Calculated properties

Crystal & Symmetry & Case & Theory & Remark & Result \\
\hline
TaTi2Si3C6 & P3m1 & - & HSE06 hybrid DFT & doubtful: the average over energy may be far from the value at the Fermi level itself, and can even change the other way & N(E) within ~0.4 eV of E$_F$ 0.224 states/eV per atom \\
In$_2$Mg & R32 & - & r2SCAN meta-GGA & - & resistivity ρ at 300 K 12.6 μΩ-cm \\
Y$_2$Mn$_2$CSi$_2$ & C2/m, No. 12 & at 1.5 GPa & DFT (PBEsol) & - & net magnetic moment μ 0.13 μ_B/atom \\
CuO$_6$Sc$_3$ & P$\bar{1}$ & - & r2SCAN meta-GGA & - & conduction-band effective mass 1.59 m_e \\
AlAs$_2$Ga & Pmm2 & - & r2SCAN meta-GGA & without LO-TO splitting & highest phonon wavenumber at q = 0 (without LO–TO splitting) 377 1/cm \\
In2PAs & P3m1 & - & HISS+SOC & - & theoretical smallest valence-to-conduction band gap at the same k-point 1.039 eV \\
LaSiZn$_3$ & P4mm & - & DFT (PBEsol) & - & N(E) within ~0.2 eV of E$_F$ 0.327 states/eV per atom; Hill shear modulus 62.69 GPa; VRH-averaged elastic modulus E 151.8 GPa; elastic constant C$_{11}$ 160.2 GPa; elastic constant C$_{12}$ 47.24 GPa; elastic constant C$_{13}$ 54.98 GPa \\
rock salt SnTe & - & -2.25% uniaxial strain along [001] & DFT-LDA & - & lowest zone-centre optic mode frequency (negative when imaginary) 31.21 1/cm \\
In$_2$SnTe & I$\bar{4}$2d & - & DFT (PBEsol) & - & bulk modulus K 36 GPa \\
Cd$_2$Hg$_2$S$_5$Zn & Imm2 & - & DFT (PBEsol) & - & Hill shear modulus 19.10 GPa; VRH-averaged elastic modulus E 52.12 GPa; Poisson's ratio from the Hill-averaged bulk and shear moduli 0.364; polycrystalline longitudinal sound velocity 3.876 km s⁻¹; transverse elastic wave velocity in the polycrystal 1.791 km s⁻¹ \\
Al4PAs3 & P-4m2 & - & PBEsol+D3(BJ) & - & theoretical E$_g$ 1.17 eV \\
Al$_5$As$_3$N$_2$ & Imm2 & - & PET-OMat-S (machine-learned potential) & - & enthalpy of formation -0.62 eV per atom \\
CuInPd$_2$ & Fm$\bar{3}$m & - & DFT (PBEsol) & - & N(E) within ~0.2 eV of E$_F$ 0.404 states/eV per atom; Fermi-surface average of v$_F$ 8.046 10⁵ m/s \\
TaVTi4Ga2 & I4/mmm & +2% biaxial strain in the (001) plane & HSE06 hybrid DFT & doubtful; without LO-TO splitting & highest phonon wavenumber at q = 0 (without LO–TO splitting) 290 1/cm \\
CdCo$_6$In$_2$Sc$_3$ & C2/m & - & PET-OMat-S (machine-learned potential) & - & enthalpy of formation -0.14 eV per atom \\
Mg2TaN3 & C2/c & - & DFT (PBEsol) & - & conduction-band effective mass 0.58 m_e \\
ScSb & P63/mmc & at 2 GPa & HSEsol & - & N(E) within ~0.2 eV of E$_F$ 0.155 states/eV per atom; Fermi-surface average of v$_F$ 5.957 10⁵ m/s \\
S$_4$VW$_2$ & C2/m & - & HSE06 hybrid DFT & - & atomic volume 16.6 Å³/atom \\
Au$_2$LaPt$_3$ & Cmmm & - & DFT (PBEsol) & - & resistivity ρ at 300 K 27.7 μΩ-cm \\
D022 Al$_3$Ta & I4/mmm & +1.5% shear strain between [100] and [001] & HSE06 hybrid DFT & - & lowest zone-centre optic mode frequency (negative when imaginary) 165.2 1/cm \\
K4CaSnSe2Te2 & Pm & on the lattice of K4SnPbSe2Te2 & DFT (PBEsol) & - & theoretical smallest valence-to-conduction band gap at the same k-point 1.268 eV \\
CdPbSTe & Pmm2 & - & r2SCAN0 & - & theoretical E$_g$ 1.19 eV \\
BaHfV2O8 & P-3m1 & - & DFT (PBEsol) & - & bulk modulus K 70 GPa \\
AsIn$_4$P$_2$Sb & I$\bar{4}$ & - & GFN1-xTB (tight binding) & - & Hill shear modulus 14.88 GPa; VRH-averaged elastic modulus E 41.18 GPa; elastic constant C$_{11}$ 74.39 GPa; elastic constant C$_{12}$ 51.54 GPa; elastic constant C$_{13}$ 52.08 GPa; elastic constant C$_{33}$ 72.37 GPa \\